First-principles data

With r²SCAN0, we obtain for Se_S (2-fold site) in sodium metathioborate [R3̄c] (1/24 substitution) a computed maximum bandgap in the neighbourhood of the Fermi energy of 4.542 eV and a computed occupied-unoccupied gap of 4.542 eV. With MACE-MPA-0+D3(BJ) (machine-learned potential), we obtain for Mn_Fe in Zr₂FePtSb₂ [I4̄2d] (1/4 substitution) an energy of substitution of 0.73 eV. Calculations on a film, in (100) orientation, of TiPd₂Sn (approximately 8 Å in thickness, {110}-oriented in the parent tetragonal frame, nickel in place of the outermost palladium) with HSE06 hybrid DFT yield a computed band-gap energy of 0.00 eV. With GGA-PBEsol, we obtain for neutral V_Cu (site 4 of 4) in Mg₃YCu₈ [Cm] (36-atom supercell, elemental reference states) an energy of formation of 1.36 eV. With TM, we obtain for neutral V_Rh (5-fold site) in BaRh₆Ge₄ [P6̄m2] (33-atom supercell, elemental reference states) (remark: doubtful: it includes the strain energy of another functional's geometry) an energy of formation of 2.28 eV. Calculations on Mn_Nb in rhombohedral potassium niobium oxide [R3m] (1/7 substitution) with GGA-PBEsol (remark: doubtful) yield a total magnetic moment per cell of 4.001 μB. With SG4, we obtain for BeOsSi [I4mm] a Debye characteristic temperature from elastic data of 627.2 K. Calculations on TiNbCAs [P3̄m1] with r²SCAN+D3(BJ)-ATM yield a DOS near E_F (about ±0.2 eV) of 0.242 states/eV per atom.